Simulation summary

| Crystal | Space group | Theory | Result |
|---|---|---|---|
| MnGa2S3O | #1 | HSE06 | average nearest-neighbor distance around O (CN = 3) 1.933 Å |
| NiTa2S2O4 | #8 | r2SCAN | average nearest-neighbor distance around O (CN = 3) 2.072 Å; average nearest-neighbor distance around S (CN = 3) 2.417 Å |
| CaBi2SO3 | #8 | r2SCAN | average nearest-neighbor distance around O (CN = 3) 2.286 Å; average nearest-neighbor distance around S (CN = 3) 2.691 Å |
| Sn4S3O3 | Cm | r2SCAN+rVV10 | average nearest-neighbor distance around O (CN = 3) 2.139 Å; average nearest-neighbor distance around S (CN = 3) 2.529 Å |